At the r²SCAN with HSE06 band edges level, As on Al's site in luzonite Ga3AlAs4 [P-43m] shows a number of unpaired electrons (q = +2) of 0.00, a number of unpaired electrons (q = +1) of 1 and a number of unpaired electrons (q = 0) of 0.00.